Calculated properties

layered hexagonal MoMgN₂ by r²SCAN with HSE06 band edges -> p-type pinning energy E_pin(p) − E_VBM -1.75 eV, n-type doping limit (E_CBM − EF) -0.32 eV
Mg₃Rb₄H₁₀ in Cmce, No. 64, K at the Rb position, 8f (0, 0.04, 0.36) by r²SCAN with HSE06 band edges -> ε(2+/0) − Ev 1.43 eV, Ec − ε(2+/0) 3.04 eV
GdRbTe₄ in P4/nbm, No. 125, (001) face, top layer a half layer of Rb, then 2 Te by r²SCAN+rVV10 (remark: The ionisation energy lies outside the usual range, so it may be wrong) -> surface energy γ 0.4 J/m²
SrAgSF in P4/nmm, O on F's site by r²SCAN with HSE06 band edges (remark: further charges may be stable; The perfect crystal gains by a distortion that a defect or a carrier set off in another calculation, so it is probably unstable at 0 K, and these numbers are for the undistorted form) -> ε(0/−) − Ev 0.29 eV, Ec − ε(0/−) 2.03 eV
AgBi3O2(PO4)2 in P1, O vacancy, site 1a at 0.82 0.35 0.01, in equilibrium with the phases into which the crystal would decompose by r²SCAN with HSE06 band edges (remark: further charges may be stable) -> formation energy E_f of the defect with charge +2 for a Fermi level at the top of the valence band -0.91 eV, formation energy E_f of the defect with charge +1 for a Fermi level at the top of the valence band 1.18 eV, formation energy E_f of the defect with charge 0 for a Fermi level at the top of the valence band 2.83 eV
ZnTa2N4 in Fd-3m, (100) surface, ending in half a plane of Zn over 2 N, from the bulk band edges by r²SCAN -> EA 4.8 eV
orthorhombic Cs₂SO₄, Cl at the O position, 4c position, (x, y, z) = (0.44, 0.25, 0.59), growth chemical potentials minimizing the defect's E_form by r²SCAN with HSE06 band edges -> formation energy with the Fermi level at midgap 2.03 eV
MgBaTe₂ in Pnma, No. 62, N at the Te position, 4c position, (x, y, z) = (0.13, 0.25, 0.75), growth chemical potentials minimizing the defect's E_form by r²SCAN+rVV10 with HSE06 band edges -> formation energy with the Fermi level at midgap 2.23 eV
BaDy2NiO5 in Immm, (010) surface, ending in 2 O over BaDy2NiO by r²SCAN+U (remark: 4f moments left out) -> local magnetic moment of the topmost Ni atoms 1.57 μB
SnK₂Br₆ in P4/mnc, No. 128, (100) face, top layer a half layer of Br, then a half layer of Br and K₂SnBr₂ by r²SCAN+rVV10 -> calculated surface gap 1.71 eV
Sr₂Si₂Se₅ in P2₁/c, No. 14, Br at the Se position, 4e site, x = 0.33, y = 0.51, z = 0.29, in the growth limit that most favours the defect by r²SCAN+rVV10 with HSE06 band edges -> formation energy E_f of the defect with charge +1 for a Fermi level at the top of the valence band -0.97 eV, formation energy E_f of the defect with charge -1 for a Fermi level at the top of the valence band 3.90 eV
AgDy₃GeS₇ in P6₃, No. 173, vacancy on the S sublattice, 6c position, (x, y, z) = (0.1, 0.58, 0.65), growth chemical potentials minimizing the defect's E_form by r²SCAN with HSE06 band edges (remark: further charges may be stable) -> formation energy with the Fermi level at midgap 1.18 eV